Simulation summary

1. carbon (Fd3̄m, cubic), (Sn(C) + Vac(C)) complex, in its lowest form at each charge: hybrid DFT (HSE06) (−/2−) double acceptor level above the valence band 3.13 eV, linear pressure coefficient of ε(-1/-2) − E_VBM 4 meV/GPa, rate of change with pressure of EC − ET for the (-1/-2) level 1 meV/GPa
2. MoO(acac)* → Mo(acac)* + O* on the Mo(321) surface, acac: acetylacetonate: harmonic transition-state theory on rev-vdW-DF2 (remark: this method missed its lab check on barriers) log10 k_fwd (s⁻¹) at 200 °C 3.5, log10 k_fwd (s⁻¹) at 300 °C 5.1, log10 k_fwd (s⁻¹) at 400 °C 6.3, log10 of the site-normalized backward rate constant in s⁻¹ at unit coverages, 300 °C 8.3
3. displacement of 2 H₂O from aqueous [Hg(C₃H₃O₄)(OH)(H₂O)₂] by C₃H₂O₄²⁻ to form [Hg(C₃H₂O₄)₂(H₂O)]²⁻, ligand, in any protonation state: malonate: r2SCAN-D4/SMD//B3LYP-D4 with no outer waters (remark: the same calculation in ωB97M-V/SMD missed its lab check; the method's mean absolute error on like measurements is 10.1 log units) log K for binding at 25 °C 8.4
4. aqueous cleavage of the Si-Si bond of Si(OH)3-SiH2CH3 (a cluster model of carbon-doped silicon) by water, 3 further explicit waters, in pure water, associative path: ωB97M-V/C-PCM//B3LYP-D4 (remark: this method missed its lab check) Gibbs free energy barrier at 25 °C (largest rise from the reactants or any preceding minimum) 130.2 kJ mol⁻¹, base-10 logarithm of the per-bond Eyring rate (s⁻¹) in neat water at 25 °C -10.0
5. hydroxylated α-Al2O3(1-102), with 4.1 terminal OH and 4.1 bridging OH per nm², surface O atom (bonded to 2 H and Al; accepting an H bond from O, donating an H bond to S; 0.1 Å above the adsorbate-free surface's top heavy atom) beside reacted EtSH (split into C2H5S (on Al) and H (on O)), coverage 0.82 per nm²: HSE06 ΔSCF on r2SCAN+rVV10 geometries (remark: its lab check passed, but had no case like this; other products may be lower) O 1s BE (vs. E_vac of the adsorbate-free surface, one-point calibration to experiment) 538.65 eV, XPS chemical shift of O 1s from the substrate component 2.89 eV
6. zero-bias MIM junction of FE Hf₀.₅Zr₀.₅O₂(001) (Pca2_1) with Mo(110) on both sides, 8 cation planes thick, ordered alloy, bcc Mo strained to fit the film, abrupt single-domain model, polarization counted from cubic fluorite, with La in place of all the outermost cations and 1/2 O removed for each outermost cation at its top interface, polarized toward the top interface: LDA on r2SCAN+rVV10 geometries (remark: not checked against measurements) top-interface CBO shift from the stoichiometric-interface value 0.02 eV
7. the gas-phase ligand exchange WO2Cl2 + Al(N(CH3)2)3 → WO2(N(CH3)2)Cl + Al(N(CH3)2)2Cl: ωB97X-D3(BJ) reacting W-Cl bond length in reactant 1 2.25 Å, Mayer bond order in reactant 1 of the W–Cl bond involved in the reaction 1.09, first reactant's Hirshfeld charge on tungsten 0.78 e, second reactant's reacting Al–N bond length 1.78 Å, Al–N Mayer bond order in the second reactant (reacting bond) 1.11, Hirshfeld (stockholder) charge of aluminum in the second reactant 0.58 e
8. hexagonal lanthanum sesquioxide (P3̄m1, trigonal), (Al(La) + Al(La)) complex, charge +1, spin 1/2, about C1 symmetry, nucleus: O with 1 Al at 1.77 Å and 3 La at 2.53 to 2.66 Å, 3.04 Å from the atom with the most spin, mean of 2 alike: PBEsol on HSE06 geometries a_iso(¹⁷O) -2.27 MHz, electron–nuclear dipolar coupling constant T for ¹⁷O (A∥ = A_iso + 2T) -8.11 MHz, ¹⁷O quadrupolar coupling constant CQ -0.99 MHz, integrated spin magnetization in the atom's Voronoi volume 0.052 electrons
9. ZrSiO4 (I41/amd), N on O's site next to N on O's site, charge +1, spin 1/2, about C1 symmetry, nucleus: Si with 3 O at 1.62 Å and 1 N at 1.77 Å, 2.57 Å from the atom with the most spin: hybrid DFT (HSE06) (remark: a lower, rearranged state exists) integrated spin magnetization in the atom's Voronoi volume 0.027 electrons, atomic s spin population ρs (PAW sphere) 0.007 electrons, p contribution to the site's PAW-sphere spin magnetisation 0.016 electrons, d contribution to the site's PAW-sphere spin magnetisation 0.007 electrons
10. transfer of the cyclo[C(CH₂)CHCHCHCH] ligand from Ir(cyclo[C(CH₂)CHCHCHCH])(chd)* to the Ir(111) surface, leaving Ir(chd)*, chd: 1,3-cyclohexadiene: harmonic transition-state theory on rev-vdW-DF2 (remark: this method missed its lab check on barriers; an adsorbate's ring lies on the surface, and has nearly left its metal) log10 k_fwd (s⁻¹) at 200 °C 10.1, log10 k_fwd (s⁻¹) at 300 °C 10.7, log10 k_fwd (s⁻¹) at 400 °C 11.1
11. MeCpH adsorbed on Rh(100), MeCpH: 1-methylcyclopentadiene: rev-vdW-DF2 (remark: this method missed its lab check on binding energies) Gibbs free energy change on adsorption (harmonic) at 200 °C and 10 Pa -1.28 eV, Gibbs free energy change on adsorption (harmonic) at 300 °C and 10 Pa -0.99 eV, Gibbs free energy change on adsorption (harmonic) at 400 °C and 10 Pa -0.71 eV
12. amorphous In-Ga-Zn-O (In:Ga:Zn = 10:1:1), O atom (bonded to 3 In; to 3 In and 1 Zn without the defect; 2.15 Å from the defect) at an O vacancy with one H 3.6 Å away (charge -1; as H on metal; the missing O was bonded to 3 In and 1 Zn; the metals nearest to the vacant site are In at 1.7 Å, In at 2.0 Å, In at 2.3 Å, In at 3.5 Å and In at 3.9 Å): LAK on r2SCAN geometries (remark: such values missed their lab check; a learned potential made the glass; it may ionize in a larger cell; metals trap two of the electrons, and in HSE06 such forms are almost never as stable as charge +1) ¹⁷O quadrupolar coupling constant C_Q 4.50 MHz
13. moly disilicide (P6₂22, hexagonal), C40 structure, in tension along [2-1-10], other stresses relaxed: DFT (r2SCAN) (remark: treated as a metal, though r2SCAN gives it a small gap) transverse strain perpendicular to the loading direction and to [0001] at 1% tensile strain -0.1 %, transverse strain perpendicular to the loading direction and to [0001] at 2.5% tensile strain -0.2 %, transverse strain perpendicular to the loading direction and to [0001] at 5% tensile strain -0.3 %, transverse strain perpendicular to the loading direction and to [0001] at 7.5% tensile strain -0.4 %, transverse strain perpendicular to the loading direction and to [0001] at 10% tensile strain -0.4 %, transverse strain perpendicular to the loading direction and to [0001] at 12.5% tensile strain -0.4 %
14. aqueous Ge-H bond oxidation of GeH₃-H by H₂O₂ (with HCl), 3 further explicit waters, etchant at 1 mol/L, its parts already together, one-step oxidation: B3LYP-D4/C-PCM (remark: this method missed its lab check; B3LYP-D4 and ωB97M-V disagree, so the saddle may be misplaced; ωB97M-V's barriers for Ge and SiGe are far above those from measured etch rates) free-energy increase ΔG at 25 °C between the two states identified by ωB97M-V as setting the barrier 100.4 kJ mol⁻¹
15. a Ga vacancy near the interface of pseudomorphic Al0.5Ga0.5N on GaN(0001), 4.1 Å into the Al0.5Ga0.5N from interface 1, the Ga face, (0001), of GaN against Al0.5Ga0.5N, at a site bonded to 4 N: TASK (remark: one site in one model; the same calculation in HSE06 missed its lab check) effective correlation energy U for defect charge q = -1 0.46 eV, effective correlation energy U for defect charge q = -2 0.34 eV
16. anatase titanium(IV) oxide, Caᵢ, in the lowest form on its migration path: hybrid DFT (HSE06) (remark: a rival form or path lies close; not checked against measurements) relaxation volume for q = +2, EF at the VBM 15.2 Å^3, relaxation volume of the defect with charge +2, electron chemical potential at the CBM 14.7 Å^3